Computed values

Tl2HfBr5I (I4mm)
functional: HSE06 hybrid DFT
calculated energy band gap: 3.5 eV

ScO2 (C2/m, #12), +2.4% equibiaxial strain in (001), other strain components zero
functional: r2SCAN+D3(BJ)
electron band mass: 1.63 mₑ

Y4Co4InGa (C2, #5), magnetic ordering: ferromagnetic
functional: DFT (PBEsol)
average volume per atom: 18 Å³ per atom

SiBr4 (C2/c, #15), at 8 GPa
functional: HSE06+D3
calculated minimum direct band gap: 5.385 eV
hole effective mass m_h* harmonically averaged over directions: 1.173 mₑ

NiCu4Al2 (R-3m, #166), uniaxial [11-20] strain of +0.8%
functional: DFT (PBEsol)
calculated energy band gap: 0.0 eV

Al2Ga2SSe5 (Cm, #8)
functional: rev-vdW-DF2
average of the 4 shortest interatomic distances from the Al site: 2.450 angstrom

Sc3GeN2 (P63/mmc, #194)
functional: r2SCAN meta-GGA
average volume per atom: 14 Å³ per atom

MgHg3SeTe3 (R3m)
functional: SG4
calculated energy band gap: 0.0 eV

Rh2Pt7 (Fmmm, #69)
functional: HSE06 hybrid DFT
average volume per atom: 15 Å³ per atom

SrGe2I6 (C2/m, #12), -1% biaxial strain parallel to (001)
functional: r2SCAN meta-GGA
remark: doubtful
hole effective mass m_h* harmonically averaged over directions: 1.049 mₑ

NbCo3Ge2 (P63/mmc, #194)
functional: SOGGA
average volume per atom: 12 Å³ per atom

C11H24Cl6In2Te2 (P-1, #2)
functional: PBEsol+D3(BJ)
calculated minimum direct band gap: 3.492 eV

β-SnSe (Cmcm, #63), +3% equibiaxial strain in (001), other strain components zero
functional: r2SCAN meta-GGA
hole effective mass m_h* harmonically averaged over directions: 0.124 mₑ
expt.: unstrained SnSe (orthorhombic, Pnma): hole mass = 0.15 m_e (density-of-states)

BaNiS3 (P63/mmc, #194)
functional: r2SCAN meta-GGA
remark: doubtful: it includes the strain energy of another functional's geometry
enthalpy of formation: -1.1 eV/atom

MnNi5Ga4 (P4/mmm, #123)
functional: r2SCAN meta-GGA
average volume per atom: 12 Å³ per atom

Tl3AgH4 (Imm2)
functional: r2SCAN meta-GGA
remark: doubtful
unit cell dimension b: 7.896 angstrom